Computed values

magnesium thioaluminate (No. 82) by r2SCAN -> electron density of states mass 0.45 m_e, effective density of conduction states at 300 K 7.7e+18 per cm³, distance to the next conduction band 0.46 eV, hole mass 4.3 m_e, hole density of states mass 11 m_e, effective density of valence states at 300 K 9.5e+20 per cm³
potassium yttrium polyphosphate (No. 4) by r2SCAN -> electron density of states mass 0.55 m_e, effective density of conduction states at 300 K 1e+19 per cm³, distance to the next conduction band 0.50 eV, hole mass 5.5 m_e, hole density of states mass 7.3 m_e, effective density of valence states at 300 K 5e+20 per cm³
BiCr(PO4)2 (P-3m1) by r2SCAN+U -> electron density of states mass 6.6 m_e, effective density of conduction states at 300 K 4.3e+20 per cm³, distance to the next conduction band of its spin 0.11 eV, hole mass 6.2 m_e, hole density of states mass 10 m_e, effective density of valence states at 300 K 8.1e+20 per cm³
Cr₂YLuO₈ (No. 22) by r2SCAN+U -> electron density of states mass 5.4 m_e, effective density of conduction states at 300 K 3.1e+20 per cm³, distance to the next conduction band of its spin 0.28 eV, distance to the conduction bottom of the other spin 0.66 eV, hole mass 4.8 m_e, hole density of states mass 5.8 m_e
PdP₃O₉ (No. 9) by r2SCAN -> electron density of states mass 7.5 m_e, effective density of conduction states at 300 K 5.1e+20 per cm³, distance to the next conduction band of its spin 0.00 eV, distance to the conduction bottom of the other spin 0.42 eV, hole mass 5.3 m_e, hole density of states mass 4.1 m_e
IrGaCa₂O₆ (No. 14) by r2SCAN -> electron density of states mass 9.6 m_e, effective density of conduction states at 300 K 7.5e+20 per cm³, distance to the next conduction band of its spin 0.00 eV, hole mass 11 m_e, hole density of states mass 10 m_e, effective density of valence states at 300 K 8.4e+20 per cm³
CuP4S3I (Cmce) by r2SCAN+rVV10 -> electron density of states mass 2.8 m_e, effective density of conduction states at 300 K 1.2e+20 per cm³, distance to the next conduction band 0.23 eV, hole mass 1.8 m_e, hole density of states mass 1.8 m_e, effective density of valence states at 300 K 6.2e+19 per cm³
Sc₂Cu₂Ba₄O₉ (No. 69) by r2SCAN -> electron density of states mass 12 m_e, effective density of conduction states at 300 K 1e+21 per cm³, distance to the next conduction band of its spin 0.00 eV, hole mass 2.6 m_e, hole density of states mass 3.7 m_e, effective density of valence states at 300 K 1.8e+20 per cm³
CrCu₂BaS₄ (No. 23) by r2SCAN -> electron density of states mass 16 m_e, effective density of conduction states at 300 K 1.6e+21 per cm³, distance to the next conduction band of its spin 0.01 eV, hole mass 0.90 m_e, hole density of states mass 0.93 m_e, effective density of valence states at 300 K 2.3e+19 per cm³
CaTiO₅P (No. 15) by r2SCAN+U -> electron density of states mass 4.6 m_e, effective density of conduction states at 300 K 2.5e+20 per cm³, distance to the next conduction band of its spin 0.14 eV, hole mass 12 m_e, hole density of states mass 14 m_e, effective density of valence states at 300 K 1.3e+21 per cm³
ZnMnSn2O6 (R3) by r2SCAN+U -> electron density of states mass 0.26 m_e, effective density of conduction states at 300 K 3.2e+18 per cm³, distance to the next conduction band of its spin 3.00 eV, hole mass 8.6 m_e, hole density of states mass 8.6 m_e, effective density of valence states at 300 K 6.3e+20 per cm³
NbTaAg₆S₈ (No. 115) by r2SCAN+rVV10 -> electron density of states mass 1.8 m_e, effective density of conduction states at 300 K 5.9e+19 per cm³, distance to the next conduction band 0.08 eV, hole mass 0.84 m_e, hole density of states mass 2.1 m_e, effective density of valence states at 300 K 7.9e+19 per cm³